Computed values

Crystal; Space group; Case; Method; Remark; Static εr
2H-AgGaO2; -; -; PBEsol; -; 11
tetragonal MgZnO2; P-4m2; (001)-plane biaxial strain: -1.5%; PBE; -; 8
chalcopyrite MgSiAs2; -; -; PBE; doubtful; 13
orthorhombic HgMg3S2Se2; Cmm2; -; PBEsol; -; 9
hexagonal KSrCO3F; P-6m2; uniaxially strained by +1.5% along [0001]; r2SCAN; -; 10
trigonal Al3P2As; P3m1; uniaxial strain ∥ [0001]: -3.6%, transverse dimensions constant; PBE; -; 11
gamma-MgH2; Pbcn; +2% biaxial strain in the (001) plane, other dimensions held; PBE; -; 11
hexagonal W3MoS8; P-6m2; uniaxially strained by -1.2% along [0001]; PBE+D3(BJ); -; 12